- AgBiRb2 in Cmcm: TASK theoretical band gap E_g 2.1 eV